Calculated properties

When Al(C2H5)2 adsorbed on Al-terminated Ni2Al3(10-11) is calculated with r2SCAN+rVV10//rev-vdW-DF2 (remark: the same calculation in rev-vdW-DF2 missed its lab check), the E_form (ref. Al(s), CH₄(g), H₂(g)) is 1.97 eV. We ran GGA-PBEsol on (Sr, Ta)-codoped t-HfO₂ (P42/nmc) with dopants on 6.25% and 12.5% of cation sites, respectively (stress-free, one quasi-random Hf26Ta4Sr2O64 cell) (remark: the same calculation in r2SCAN+rVV10 missed its lab check; the tetragonal cell is distorted, and is tetragonal only on average) and found that its total energy difference with respect to the polar Pca2_1 polymorph is 12.4 meV per formula unit. We ran PBEsol on r2SCAN geometries on the Zr_Mo defect in MoP (P6̄m2) (remark: not checked against measurements) and found that its solution energy of Zr relative to bulk Zr and bulk Mo is -0.66 eV. We ran rev-vdW-DF2 on the dissociation of adsorbed CH₂CHCHCH₂ into adsorbed CH₂CHCCH₂ and H on O-precovered Rh(211) (5.6 O atoms per nm²) (1.07 nm² cell) (remark: not checked against measurements; the layer rearranges into a higher form than its reference, and a lower one may exist; the search may have missed a lower arrangement of the layer) and found that its reaction energy relative to isolated adsorbed species, without coadsorbate interactions is 0.53 eV. When an O atom (bonded to 2 In and 2 Zn; 2.97 Å from the defect) at an O vacancy (charge +2; the missing O was bonded to 2 In and 2 Zn; nearest metals Zn at 2.1 Å, Zn at 2.3 Å, In at 2.4 Å, In at 2.4 Å and Zn at 2.8 Å) in amorphous In-Zn-O with In:Zn = 1:2 is calculated with HSE06 on r2SCAN geometries (remark: such values missed their lab check; a learned potential made the glass; includes a lasting rearrangement of the glass), the C_Q (e²qQ/h) of ¹⁷O is -2.33 MHz. When the aqueous equilibrium [Sb(OH)6]⁻ + C6H6O2 ⇌ [Sb(C6H4O2)(OH)4]⁻ + 2 H2O (ligand, in any protonation state: catecholate) is calculated with PBE0-D3(BJ)/SMD//B3LYP-D4 with 12 explicit outer waters (remark: not checked against measurements, and ωB97M-V/SMD's mean absolute error on binding constants is 2.5 log units), the logarithmic equilibrium constant log K at 25 °C is 6.2. We ran r2SCAN+rVV10 on GeH₄ on an unsupported h-BN monolayer (coverage 0.74 per nm², intact) (remark: not checked against measurements) and found that its E_ad (negative values indicate attraction to the surface) is -0.20 eV. When interstitial Mg in luzonite Ga3AlAs4 (P-43m) (an ordered alloy) is calculated with r²SCAN (remark: the guest may have taken a host atom's site), the magnesium Bader net charge at a total defect charge of 0 is 1.58 e. When the reaction Hf* + 4 Cl* + 4 CH3SH(g) → Hf vacancy + Hf(SCH3)4(g) + 4 HCl(g) at a top Hf atom (originally bonded to 4 O and 3 Cl) on chlorinated monoclinic HfO₂(1̄11) surface at a Cl coverage of 9.2 nm⁻² (1.31 nm² cell) is calculated with rev-vdW-DF2//r2SCAN+rVV10 (remark: r2SCAN+rVV10 missed its lab check on which materials etch; includes the strain of a crowded layer; may include a rearrangement of the surface), the energy of the overall reaction per atom removed is 3.53 eV. When Nᵢ–Ti_Si in 4H-SiC (4H polytype, charge -1, on the Si site with 4 C at 1.88 to 1.89 Å and the C site with 4 Si at 1.88 to 1.90 Å) is calculated with r²SCAN (remark: such values missed their lab check), the C 1s XPS binding energy shift from the pristine host (initial-state approximation, one atom 1.5 Å away from the defect center) is -0.93 eV, the initial-state C 1s core-level binding-energy shift relative to the perfect crystal, averaged over 2 atoms 2.3 Å from the defect center is -0.97 eV, the Si 2p XPS binding energy shift from the pristine host (initial-state approximation, one atom 2.5 Å away from the defect center) is -0.85 eV, the initial-state C 1s ΔBE referenced to the defect-free host (1 atom, distance to defect center 2.8 Å, algebraic minimum over 2 nonequivalent sites at that distance) is -1.09 eV, the initial-state ΔE_B(C 1s) w.r.t. perfect crystal (one atom at r = 2.8 Å from defect center, higher-valued of 2 site types at this r) is -0.74 eV and the initial-state Si 2p core-level binding-energy shift relative to the perfect crystal, averaged over 2 atoms 2.8 Å from the defect center is -0.86 eV. We ran optB88-vdW//rev-vdW-DF2 on the reaction SiH4* + F* → SiH3* + HF* on Ru(0001) precovered with 11.8 F per nm² (1.02 nm² cell) (remark: the same calculation in rev-vdW-DF2 missed its lab check on clean surfaces' barriers; an adsorbed state may be short-lived; the barrier may be too high, as the path starts above the reactants' lowest state; only an estimate, as no saddle converged) and found that its reverse reaction barrier with respect to separately adsorbed products is 2.66 eV. When an O vacancy with added NH near the interface of Al2SiO5 on GaN(0001) (0.8 Å into the amorphous Al2SiO5 from interface 1, the Ga face, (0001), of GaN against Al2SiO5) is calculated with HSE (remark: one site in one model; this method missed its lab check), the +2/0 trap level above the GaN valence band edge is 1.15 eV. We ran GGA-PBEsol on a single Au adatom on monolayer MoTe2 (unreacted with the surface) (remark: the same calculation in r2SCAN+rVV10 missed its lab check) and found that its E_b = E_slab + E_atom − E_slab+atom is 1.49 eV. When the exchange reaction TiH₃Br(g) + SiH₄(g) → TiH₄(g) + SiH₃Br(g) is calculated with CCSD(T)//ωB97X-D3(BJ) (remark: not checked against measurements), the enthalpy change of the reaction at 298 K is 139.4 kJ mol⁻¹. When the recoil ejection of Si(OH)2 from the surface of amorphous SiO2 with 2.1 OSiMe3 and 2.1 OH per nm² (kick along the outward normal to the group Si(OH)2 as a whole, which has 2 Si-O bonds to the surface and whose Si lies 4.83 Å below the highest atom, 1.45 nm² cell at 0 K, one trajectory after a recoil of 17.43 eV) is calculated with r2SCAN molecular dynamics (remark: may be off, as the trajectory didn't conserve energy well; a learned potential made the glass), the ejection angle from the surface normal as the SiO(OH)₂ clears the surface is 53 °, the E_∥ of SiO(OH)₂ as it clears the surface is 1.02 eV, the rotation-vibration kinetic energy of the SiO(OH)₂ fragment as it breaks free of the surface is 1.21 eV, the kinetic energy in the slab upon escape of the SiO(OH)₂ species is 3.46 eV and the maximum substrate atom displacement at the moment of SiO(OH)₂ escape is 3.76 Å. We ran LAK on r2SCAN geometries on a Zn atom (bonded to 4 O; 3.13 Å from the defect) at an O vacancy holding one H (charge -1; as H on metal; the missing O was bonded to 1 Ga and 3 Zn; nearest metals Ga at 1.8 Å, Zn at 2.1 Å, Zn at 2.2 Å, Zn at 2.8 Å and Zn at 3.2 Å) in amorphous Ga-Zn-O with Ga:Zn = 1:2 (remark: such values missed their lab check; a learned potential made the glass; metals trap two of the electrons, and in HSE06 such forms are almost never as stable as charge +1; the sign means little, as η is near 1) and found that its ⁶⁷Zn NMR quadrupolar coupling parameter C_Q is -18.4 MHz. When the band of the symmetric N-H stretch of weakly hydrogen-bonded NH2 bonded to Si (mixed with the symmetric N-H stretch of weakly hydrogen-bonded NH2 bonded to Hf and Si; one mode per cell) at the reacting site after the step N-H* + HfCl4 → N-HfCl3* + HCl on amorphous Si3N4 with 4.3 NH2 and 4.3 NH per nm² (1.2 nm² cell) is calculated with rev-vdW-DF2 (remark: such values missed their lab check in r2SCAN+rVV10; one small patch, and a learned potential made the glass; the product may have lower forms), the harmonic normal-mode frequency is 3325 cm-1. When the Mo_Zr defect in m-ZrO₂ (charge 0, spin 1, about C1 symmetry, nucleus: O with 1 Mo at 2.05 Å and 2 Zr at 2.06 to 2.13 Å, 2.05 Å from the atom with the most spin) is calculated with r2SCAN on HSE06 geometries (remark: in a test radical the isotropic part was over 25% off the all-electron value), the isotropic hyperfine parameter a for ¹⁷O is -2.29 MHz and the axial component of the ¹⁷O hyperfine tensor, (A∥ − A_iso)/2 is -2.85 MHz. We ran LAK on r2SCAN geometries on an O atom (bonded to 3 Ga; 3.20 Å from the defect) at an O vacancy with one H 3.0 Å away (charge -1; as H on metal; the missing O was bonded to 3 Ga; the metals nearest to the vacant site are Ga at 1.4 Å, Ga at 1.7 Å, Ga at 2.2 Å, Ga at 3.5 Å and Ga at 3.5 Å) in amorphous In-Ga-O with In:Ga = 1:5 (remark: such values missed their lab check; a learned potential made the glass; metals trap two of the electrons, and in HSE06 such forms are almost never as stable as charge +1; includes a lasting rearrangement of the glass) and found that its C_Q (e²qQ/h) of ¹⁷O is 3.98 MHz. We ran rev-vdW-DF2 on r2SCAN+rVV10 geometries on one Re atom on free-standing graphene with a divacancy rebuilt as three pentagons and three heptagons (remark: the same calculation in r2SCAN+rVV10 missed its lab check) and found that its adsorption energy at the most stable site, relative to the isolated atom (positive = bound) is 2.15 eV, its ΔE_TS for atom permeation, referenced to the gas-phase atom is -0.26 eV, its energy of the lowest-energy site referenced to the adatom on the pristine sheet is -2.10 eV and its energy of the penetration transition state referenced to the adatom on the pristine sheet is -0.21 eV. When Zn_Al–C_O in corundum (Al₂O₃) (charge +1) is calculated with r²SCAN (remark: such values missed their lab check), the O 1s XPS binding energy shift from the pristine host (initial-state approximation, one atom 1.9 Å away from the defect center) is 1.87 eV, the O 1s XPS binding energy shift from the pristine host (initial-state approximation, one atom 2.3 Å away from the defect center) is 2.32 eV, the O 1s XPS binding energy shift from the pristine host (initial-state approximation, one atom 2.4 Å away from the defect center) is -0.32 eV, the O 1s XPS binding energy shift from the pristine host (initial-state approximation, one atom 2.5 Å away from the defect center) is 0.11 eV, the initial-state O 1s ΔBE referenced to the defect-free host (1 atom, distance to defect center 2.8 Å, algebraic minimum over 2 nonequivalent sites at that distance) is 0.20 eV and the initial-state ΔE_B(O 1s) w.r.t. perfect crystal (one atom at r = 2.8 Å from defect center, higher-valued of 2 site types at this r) is 0.79 eV. When a shorted capacitor of wurtzite AlN (0001) between Pt(111) electrodes (8 cation planes thick, fcc Pt strained to fit the film, abrupt single-domain model, with 1 N removed and 1 O added for each outermost cation at its top interface) is calculated with PBEsol with a finer k-mesh on r2SCAN+rVV10 geometries (remark: not checked against measurements; an electrode reconstructed), the ΔE (P_up state minus P_down state) is 1.10 J/m^2. When an O atom (bonded to 3 In and 1 Zn; 2.97 Å from the defect) at an O vacancy (charge +2; the missing O was bonded to 4 In; nearest metals In at 2.2 Å, In at 2.2 Å, In at 2.4 Å, In at 2.4 Å and In at 3.0 Å) in amorphous In-Zn-O with In:Zn = 5:1 is calculated with LAK on r2SCAN geometries (remark: such values missed their lab check; a learned potential made the glass), the C_Q (e²qQ/h) of ¹⁷O is 3.75 MHz. When wurtzite GaN with Mg on 8.33% of the cation sites and Si on 8.33% of the cation sites ((0001) film at 0% biaxial strain, one quasi-random Ga40Mg4Si4N48 cell, uniform polarization reversal through the layered hexagonal structure) is calculated with r2SCAN+rVV10, the average displacement of the anions with respect to the cations is 1.268 Å and the effective anion charge averaged over the switching path is -2.98 e.